First-principles data

1. Zr$_{2}$VMo$_{3}$ (R-3m, No. 166), (01-12)-oriented surface, a half-occupied layer of VMo termination above Zr: r²SCAN surface energy γ 2.69 J/m²
2. 2H-CuScO$_{2}$ (P6$_{3}$/mmc, No. 194), interstitial H (H$_{i}$): r2SCAN with HSE06 band edges (+1/0) donor level above the valence band 1.24 eV, (+1/0) donor level below the conduction band 2.43 eV, (0/-1) acceptor level above the valence band 2.08 eV, (0/-1) acceptor level below the conduction band 1.59 eV
3. TiAs$_{2}$O$_{7}$ (C2/c, No. 15), As-on-Ti antisite (As$_{Ti}$): r2SCAN with HSE06 band edges (remark: further charges may be stable) emission FWHM at room temperature for hole capture in charge state -1 0.67 eV
4. ZnMnScS4 (Imma), (101) surface, ending in half a plane of S over Mn2Sc: r²SCAN WF 6.09 eV
5. CdI$_{2}$ (P3m1, No. 156): r2SCAN+rVV10 electron affinity of an isolated layer 3.72 eV, monolayer thickness t (top to bottom atomic plane) 3.44 Å, strain ε of the layer when freed from the bulk 0.0 %, bulk layer spacing d 6.89 Å, minimum interatomic separation between neighbouring layers 4.24 Å
6. K3LiP2O7 (C2221), (010) surface, ending in Li over half a plane of K and 2 O: r²SCAN displacement of surface lithium atoms away from the middle of the slab -0.51 Å
7. celestine (SrSO$_{4}$) (Pnma, No. 62), (210)-oriented surface, O termination above O and SrSO$_{2}$, from the bulk band edges: HSE06 ionisation energy 8.99 eV
8. Ta$_{3}$Mo$_{5}$ (Immm, No. 71), (013)-oriented surface, Ta termination above Mo: r²SCAN WF 3.83 eV